Simulation summary

| formula | symmetry | system | method | remark | result |
|---|---|---|---|---|---|
| amorphous SiO2 with 4.1 OH/nm² | - | Mo(CO)6 adsorbed on a full inhibitor layer of butyltrihydroxysilane (bound by Si(nBu)(OH)3 + H* → SiC4H11O2* + H2O; 2.8 per nm²), 1.45 nm² cell | transition-state theory on ωB97M-V//r2SCAN+rVV10 | not checked against measurements; one patch of a glass that a learned potential made; the slab has a lower form; with estimated vibrations | Arrhenius Ea for molecular desorption at 250 °C 0.61 eV; log10 of the rate coefficient for molecular desorption in s⁻¹ at 150 °C 9.1; log10 of the rate coefficient for molecular desorption in s⁻¹ at 250 °C 10.5; log10 of the rate coefficient for molecular desorption in s⁻¹ at 350 °C 11.5 |
| Pca2_1 HfO2:(Y,Ti) with 6.25% Y and 3.12% Ti on the cation sublattice and 1.56% charge-compensating V_O on the O sublattice | - | stress-free, one quasi-random Hf29Y2TiO63 cell, lowest unconstrained path found for polarization reversal in 32 formula units | PBEsol | not checked against measurements | ΔEsw (switching barrier) 33.7 meV per formula unit |
| adsorbate-free (-111) face of monoclinic-phase HfO2 | - | band of the antisymmetric deformation of CH3 bonded to Si (6 modes per cell) at the reacting site after the step SiMe3(NMe2) → SiMe3* + NMe2*, 1.3 nm² cell | rev-vdW-DF2 | such values missed their lab check in r2SCAN+rVV10; the product may have lower forms | harmonic freq. (intensity-weighted avg.) 1399 cm^-1 |
| IGZO | P2/m | oxygen divacancy (V_O–V_O), with its cations ordered, on the O site with 2 Ga + 2 Zn neighbours at a mean 1.99 Å and the O site with 2 Ga + 2 Zn neighbours at a mean 1.99 Å, net spin 1 μB at charge +1 and 0 μB at charge 0, in a metastable form at charge +1 | HISS | one charge is never the lowest (negative U); such values missed their lab check | luminescence band width at 0 K for capture of a hole by the defect with charge 0 0.41 eV |